{"compound": "HfSnS2Se2", "space_group": "Pm", "system": "+0.8% biaxial strain in the (100) plane", "method": "HSEsol", "calculated energy gap [eV]": 0.00}
{"compound": "rhombohedral LaYAl2O6", "space_group": "No. 155", "system": "under biaxial strain of -1.5% in the (0001) plane", "method": "LAK", "electron effective mass m* [mₑ]": 1.07}
{"compound": "TiSiC2", "space_group": "P3m1", "method": "GGA-PBE", "electron effective mass m* [mₑ]": 2.66}
{"compound": "WMoSe4", "system": "two-dimensional crystal, strained -1% along both in-plane axes", "method": "SCAN", "orientationally averaged effective hole mass (harmonic average) [mₑ]": 0.515}
{"compound": "trigonal PbSi5C3Ge3", "space_group": "No. 156", "method": "GGA-PBE", "ΔHf [eV/atom]": 0.49}
{"compound": "cubic NiSb3", "space_group": "No. 204", "method": "GGA-PBEsol", "mean atomic volume [Å^3/atom]": 23.6}
{"compound": "trigonal HfTi2N3", "space_group": "No. 164", "method": "r²SCAN", "density of states within about 0.2 eV of the Fermi energy [states/eV per atom]": 0.349}
{"compound": "KH2PO3S", "space_group": "Cm", "method": "HSE06@PBE", "calculated energy gap [eV]": 6.00}
{"compound": "hcp Al", "system": "under biaxial strain of -0.5% in the (0001) plane", "method": "GGA-PBEsol", "remark": "without LO-TO splitting", "highest phonon wavenumber at q = 0 (without LO–TO splitting) [1/cm]": 305}
{"compound": "C15 ScAl2", "space_group": "No. 227", "method": "WC", "mean atomic volume [Å^3/atom]": 17.9}
{"compound": "monoclinic Ag2In2Sn", "space_group": "No. 8", "method": "LDA", "mean atomic volume [Å^3/atom]": 21.0}
{"compound": "SnGeHfSiO8", "space_group": "Imm2", "method": "GGA-PBE", "electron effective mass m* [mₑ]": 0.30}